Relaxed structures from a DFT study of the ligand transfer F* + GeCl4 → Cl* + GeFCl3, which hands Cl to a top Al atom (originally bonded to 6 F) on α-AlF3(01-12) at its sixfold site

They can include metastable forms and reference structures, such as a clean host or a free molecule. Learned potentials proposed many of the starting structures, and made any amorphous part.

A slab (Al48Cl4F144Ge), relaxed in r2SCAN+rVV10 with the first 56 atoms held:
197
Lattice="13.872 0 0 0.5614 13.8607 0 0 0 27.5" pbc="T T F"
F 6.68 0.451 6
F 13.616 0.451 6.001
F 3.353 3.916 6
F 10.285 3.914 6.001
F 6.958 7.379 6.001
F 13.898 7.383 6
F 3.633 10.847 6
F 10.57 10.849 6
F 1.965 0.369 7.363
F 8.901 0.369 7.363
F 3.991 1.794 7.396
F 10.927 1.794 7.397
F 5.574 3.834 7.363
F 12.509 3.834 7.362
F 0.663 5.26 7.395
F 7.6 5.259 7.396
F 2.246 7.3 7.363
F 9.181 7.299 7.362
F 4.272 8.725 7.396
F 11.207 8.725 7.395
F 5.854 10.765 7.363
F 12.791 10.765 7.363
F 0.944 12.19 7.396
F 7.88 12.19 7.396
Al 0.153 0.141 7.579
Al 7.089 0.141 7.579
Al 3.762 3.606 7.579
Al 10.697 3.606 7.58
Al 0.434 7.072 7.579
Al 7.37 7.071 7.579
Al 4.042 10.536 7.579
Al 10.978 10.537 7.579
Al 3.605 0.18 7.966
Al 10.541 0.18 7.967
Al 0.277 3.646 7.966
Al 7.214 3.645 7.967
Al 3.886 7.111 7.966
Al 10.822 7.111 7.965
Al 0.559 10.576 7.966
Al 7.494 10.576 7.966
F 6.93 1.913 8.076
F 13.866 1.913 8.076
F 2.002 3.298 8.083
F 8.938 3.297 8.086
F 3.603 5.378 8.076
F 10.539 5.378 8.075
F 5.611 6.763 8.085
F 12.546 6.763 8.082
F 7.211 8.843 8.075
F 14.147 8.843 8.077
F 2.283 10.227 8.084
F 9.219 10.228 8.083
F 3.883 12.308 8.076
F 10.819 12.308 8.077
F 5.891 13.693 8.084
F 12.827 13.693 8.084
F 4.138 3.341 9.424
F 11.078 3.341 9.423
F 0.812 6.805 9.423
F 7.748 6.801 9.421
F 4.42 10.267 9.422
F 11.359 10.264 9.421
F 1.097 13.733 9.417
F 8.014 13.75 9.453
F 3.308 0.61 9.615
F 10.231 0.606 9.613
F 6.903 4.056 9.62
F 13.837 4.072 9.615
F 3.571 7.536 9.615
F 10.509 7.535 9.615
F 7.18 10.996 9.614
F 14.118 10.999 9.616
F 5.466 0.601 10.933
F 12.398 0.598 10.866
F 0.67 2.019 10.876
F 7.605 2.011 10.93
F 2.128 4.066 10.88
F 9.067 4.061 10.878
F 4.274 5.484 10.879
F 11.213 5.482 10.88
F 5.736 7.529 10.879
F 12.675 7.529 10.877
F 0.949 8.947 10.885
F 7.883 8.939 10.869
F 2.411 10.994 10.879
F 9.348 10.985 10.878
F 4.558 12.411 10.875
F 11.504 12.405 10.867
Al 0.275 0.278 11.13
Al 3.881 3.743 11.141
Al 10.816 3.74 11.141
Al 0.553 7.207 11.139
Al 7.489 7.204 11.137
Al 4.164 10.673 11.137
Al 11.1 10.672 11.136
Al 7.218 0.269 11.207
Al 3.746 0.281 11.349
Al 10.686 0.275 11.344
Al 4.023 7.211 11.35
Al 10.961 7.21 11.349
Al 7.633 10.666 11.346
Al 0.416 3.746 11.352
Al 7.352 3.742 11.358
Al 0.697 10.677 11.351
F 3.488 2.047 11.614
F 10.436 2.039 11.613
F 5.595 3.428 11.618
F 12.535 3.422 11.612
F 7.1 5.51 11.607
F 14.038 5.51 11.616
F 2.269 6.888 11.613
F 9.208 6.886 11.611
F 3.772 8.974 11.614
F 10.714 8.974 11.616
F 5.877 10.343 11.609
F 12.817 10.35 11.614
F 7.384 12.417 11.624
F 14.32 12.44 11.614
F 2.551 13.815 11.596
F 9.508 13.794 11.61
F 13.845 0.748 12.864
F 3.57 4.217 12.875
F 10.518 4.217 12.875
F 7.182 7.666 12.876
F 14.117 7.671 12.878
F 3.859 11.138 12.875
F 10.794 11.145 12.874
F 6.97 0.685 12.958
F 0.799 3.474 13.075
F 7.747 3.509 13.074
F 4.409 6.937 13.07
F 11.356 6.942 13.069
F 8.017 10.345 13.06
F 1.089 10.406 13.072
F 11.657 13.844 13.054
F 4.666 13.857 13.062
F 11.213 2.139 14.33
F 8.158 12.478 14.323
F 2.12 0.648 14.395
F 9.106 0.631 14.406
F 4.266 2.152 14.399
F 5.723 4.124 14.43
F 0.931 5.607 14.422
F 7.881 5.614 14.445
F 2.395 7.562 14.426
F 9.339 7.572 14.405
F 4.539 9.072 14.4
F 11.496 9.08 14.41
F 12.95 11.042 14.416
F 1.242 12.538 14.416
Al 0.387 0.416 14.508
Al 3.985 3.886 14.52
Al 10.92 3.876 14.525
F 12.664 4.093 14.451
Al 0.652 7.345 14.527
Al 7.595 7.347 14.525
Al 4.26 10.81 14.523
Al 11.21 10.819 14.519
F 6.005 11.014 14.453
Al 7.354 0.36 14.683
Al 3.879 0.401 14.886
Al 10.838 0.412 14.887
Al 0.559 3.857 14.923
Al 7.49 3.854 14.914
Al 4.162 7.329 14.91
Al 11.098 7.331 14.906
Al 0.84 10.794 14.911
Al 7.788 10.786 14.881
F 5.637 0.065 15.046
F 12.63 0.069 15.049
F 0.248 2.053 15.134
F 7.165 2.085 15.085
F 2.359 3.556 15.095
F 9.299 3.551 15.095
F 3.848 5.532 15.135
F 10.792 5.53 15.124
F 5.963 7.029 15.094
F 12.898 7.025 15.104
F 0.525 8.994 15.129
F 7.476 8.989 15.145
F 2.636 10.476 15.102
F 9.589 10.481 15.094
F 4.116 12.453 15.131
F 11.081 12.468 15.145
F 3.573 0.826 16.47
F 0.29 4.271 16.51
F 7.216 4.259 16.507
F 3.883 7.758 16.493
F 10.802 7.757 16.487
F 0.544 11.211 16.494
F 7.537 11.208 16.484
F 8.28 13.845 16.466
Cl 10.644 1.039 16.942
Ge 7.954 13.624 18.237
Cl 5.973 13.019 18.425
Cl 7.65 1.714 18.931
Cl 9.397 12.266 18.871
